Simulation summary

LiZnN(110) (F-43m)/SrN6(011) (Fddd) heterojunction by r2SCAN+rVV10 with HSE06 band edges => valence band discontinuity ΔEv (positive if higher in LiZnN) 2.44 eV, conduction band discontinuity ΔEc (positive if higher in LiZnN) -0.57 eV
GaN(11-20) (P6_3mc)/SeO2(100) (P4_2/mbc) heterojunction by r2SCAN+rVV10 with HSE06 band edges => valence band discontinuity ΔEv (positive if higher in GaN) 2.45 eV, conduction band discontinuity ΔEc (positive if higher in GaN) 0.63 eV
AlAs(110) (F-43m)/ZnGa2O4(110) (Fd-3m) heterojunction by r2SCAN+rVV10 with HSE06 band edges => valence band discontinuity ΔEv (positive if higher in AlAs) 2.78 eV, conduction band discontinuity ΔEc (positive if higher in AlAs) 0.34 eV
P63mc CdS(11-20) on P212121 Ag2SiO3(001) by r2SCAN+rVV10 with HSE06 band edges => valence band discontinuity ΔEv (positive if higher in CdS) 0.13 eV, conduction band discontinuity ΔEc (positive if higher in CdS) 0.30 eV
F-43m AlAs(110) on P21/c Ba3As14(010) by r2SCAN+rVV10 with HSE06 band edges => valence band discontinuity ΔEv (positive if higher in AlAs) -0.33 eV, conduction band discontinuity ΔEc (positive if higher in AlAs) -0.11 eV
Pnma GeS(100) on C2/m Y2Si2O7(010) by r2SCAN+rVV10 with HSE06 band edges => valence band discontinuity ΔEv (positive if higher in GeS) 3.12 eV, conduction band discontinuity ΔEc (positive if higher in GeS) -1.81 eV
Ge(110) (Fd-3m)/Ga2AsP(100) (P-4m2) [zincblende (110)] heterojunction by r2SCAN+rVV10 (remark: not checked against measurements) => valence band discontinuity ΔEv (positive if higher in Ge) 0.72 eV, conduction band discontinuity ΔEc (positive if higher in Ge) -0.31 eV
Dy2O3(110) (Ia-3)/HfO2(100) (P4_2/nmc) heterojunction by r2SCAN+rVV10 with HSE06 band edges (remark: 4f levels left out) => valence band discontinuity ΔEv (positive if higher in Dy2O3) -0.10 eV, conduction band discontinuity ΔEc (positive if higher in Dy2O3) -0.91 eV
Er2O2Se(0001) (P-3m1)/MoSe2(0001) (P6_3/mmc) heterojunction by r2SCAN+rVV10 with HSE06 band edges (remark: 4f levels left out) => valence band discontinuity ΔEv (positive if higher in Er2O2Se) 0.63 eV, conduction band discontinuity ΔEc (positive if higher in Er2O2Se) 2.20 eV
CaMg2As2(0001) (P-3m1)/Li2O(111) (Fm-3m) heterojunction by r2SCAN+rVV10 with HSE06 band edges => valence band discontinuity ΔEv (positive if higher in CaMg2As2) 3.13 eV, conduction band discontinuity ΔEc (positive if higher in CaMg2As2) -1.70 eV
Ca2Ge(001) (Pnma)/Nd2O2Te(101) (I4/mmm) heterojunction by r2SCAN+rVV10 with HSE06 band edges (remark: 4f levels left out) => valence band discontinuity ΔEv (positive if higher in Ca2Ge) 1.89 eV, conduction band discontinuity ΔEc (positive if higher in Ca2Ge) 0.41 eV
ZnGeAs2(100) (I-42d)/Si(100) (Fd-3m) heterojunction, fit 2 by HSE06 (remark: this method missed its lab check) => valence band discontinuity ΔEv (positive if higher in ZnGeAs2) 0.39 eV, conduction band discontinuity ΔEc (positive if higher in ZnGeAs2) 0.31 eV
CdS(110) (F-43m)/CuInSe2(110) (I-42d) heterojunction by r2SCAN+rVV10 => valence band discontinuity ΔEv (positive if higher in CdS) -1.35 eV; vs measured: the interface of CdS with CuInSe2: valence band offset = 0.8 eV (in size, core-level XPS)
P-1 Ca2V2O7(001) on I-42m Ag2ZnSnS4(110) by r2SCAN+rVV10 with HSE06 band edges => valence band discontinuity ΔEv (positive if higher in Ca2V2O7) -3.06 eV, conduction band discontinuity ΔEc (positive if higher in Ca2V2O7) 0.12 eV
Ta2O5(110) (C2/c)/BeO(10-10) (P6_3mc) heterojunction by r2SCAN+rVV10 with HSE06 band edges => valence band discontinuity ΔEv (positive if higher in Ta2O5) 0.38 eV, conduction band discontinuity ΔEc (positive if higher in Ta2O5) -4.53 eV
AlAs(110) (F-43m)/CuGaSe2(110) (I-42d) heterojunction by r2SCAN+rVV10 with dielectric-dependent hybrid r2SCAN band edges => valence band discontinuity ΔEv (positive if higher in AlAs) -0.31 eV
Si3N4(10-10) (P6_3/m)/SrMg2Sb2(10-11) (P-3m1) heterojunction by r2SCAN+rVV10 with HSE06 band edges => valence band discontinuity ΔEv (positive if higher in Si3N4) -2.28 eV, conduction band discontinuity ΔEc (positive if higher in Si3N4) 2.21 eV
Li3Sb(111) (Fm-3m)/CdAs2(100) (I4_122) heterojunction by r2SCAN+rVV10 with HSE06 band edges => valence band discontinuity ΔEv (positive if higher in Li3Sb) 0.67 eV, conduction band discontinuity ΔEc (positive if higher in Li3Sb) 0.79 eV
RbSmO2(0001) (R-3m)/GeSb2Te4(0001) (R-3m) heterojunction by r2SCAN+rVV10 with HSE06 band edges (remark: 4f levels left out) => valence band discontinuity ΔEv (positive if higher in RbSmO2) -0.44 eV
AgInS2(101) (I-42d)/AgGaSe2(101) (I-42d) heterojunction by r2SCAN+rVV10 with HSE06 band edges (remark: not checked against measurements) => valence band discontinuity ΔEv (positive if higher in AgInS2) -0.35 eV, conduction band discontinuity ΔEc (positive if higher in AgInS2) -0.28 eV
InP(110) (F-43m)/CdSnP2(110) (I-42d) heterojunction by HSE06 (remark: not checked against measurements) => valence band discontinuity ΔEv (positive if higher in InP) -0.03 eV, conduction band discontinuity ΔEc (positive if higher in InP) 0.15 eV
F-43m CdS(100) on P63/mmc YCuO2(11-20) by r2SCAN+rVV10 with HSE06 band edges => valence band discontinuity ΔEv (positive if higher in CdS) 0.03 eV, conduction band discontinuity ΔEc (positive if higher in CdS) -1.78 eV
InGaP2(100) (P-4m2) [zincblende (110)]/Si(110) (Fd-3m) heterojunction, fit 3 by r2SCAN+rVV10 with HSE06 band edges (remark: not checked against measurements) => valence band discontinuity ΔEv (positive if higher in InGaP2) -0.17 eV, conduction band discontinuity ΔEc (positive if higher in InGaP2) 0.50 eV
GaAs(110) (F-43m)/CdTe(110) (F-43m) heterojunction by r2SCAN+rVV10 with HSE06 band edges => valence band discontinuity ΔEv (positive if higher in GaAs) 0.45 eV, conduction band discontinuity ΔEc (positive if higher in GaAs) 0.46 eV; vs measured: the interface of GaAs with CdTe: valence band offset = 0.1 eV (in size, average, CdTe(111) on GaAs(001), photoemission), conduction band offset = 0.03 eV (in size, (001) face, average, CdTe(001) on GaAs(001), photoemission)
Si3Ge(112) (P-4m2) [diamond structure (110)]/AlInP2(112) (P-4m2) [zincblende (110)] heterojunction by HSE06 (remark: not checked against measurements) => valence band discontinuity ΔEv (positive if higher in Si3Ge) 0.68 eV, conduction band discontinuity ΔEc (positive if higher in Si3Ge) -0.67 eV
ZnSe(100) (F-43m)/Ga2AsP(001) (P-4m2) [zincblende (100)] heterojunction, fit 4 by r2SCAN+rVV10 with HSE06 band edges (remark: not checked against measurements) => valence band discontinuity ΔEv (positive if higher in ZnSe) -0.43 eV, conduction band discontinuity ΔEc (positive if higher in ZnSe) 0.15 eV
MgWO4(010) (P2/c)/Sr2Si(100) (Pnma) heterojunction by r2SCAN+rVV10 with HSE06 band edges => valence band discontinuity ΔEv (positive if higher in MgWO4) -4.33 eV, conduction band discontinuity ΔEc (positive if higher in MgWO4) -0.31 eV
Fm-3m CeO2(111) on R-3m KPrO2(0001) by r2SCAN+rVV10 with HSE06 band edges (remark: 4f levels left out) => valence band discontinuity ΔEv (positive if higher in CeO2) -2.15 eV, conduction band discontinuity ΔEc (positive if higher in CeO2) -3.69 eV
AlP(111)B (F-43m)/AlAs(111)A (F-43m) heterojunction, fit 3 by r2SCAN+rVV10 with HSE06 band edges (remark: not checked against measurements) => valence band discontinuity ΔEv (positive if higher in AlP) -0.70 eV, conduction band discontinuity ΔEc (positive if higher in AlP) -0.41 eV
CdSe(100) (F-43m)/ZnSnSb2(100) (I-42d) heterojunction, fit 3 by HSE06 (remark: not checked against measurements) => valence band discontinuity ΔEv (positive if higher in CdSe) -1.20 eV, conduction band discontinuity ΔEc (positive if higher in CdSe) -0.17 eV
Sb2Se3(101) (Pnma)/ZnAs2(100) (P2_1/c) heterojunction by r2SCAN+rVV10 with HSE06 band edges => valence band discontinuity ΔEv (positive if higher in Sb2Se3) -0.90 eV, conduction band discontinuity ΔEc (positive if higher in Sb2Se3) -0.44 eV
BaSi2O5(100) (Pnma)/MgF2(100) (P4_2/mnm) heterojunction by r2SCAN+rVV10 with HSE06 band edges => valence band discontinuity ΔEv (positive if higher in BaSi2O5) 4.84 eV, conduction band discontinuity ΔEc (positive if higher in BaSi2O5) 1.89 eV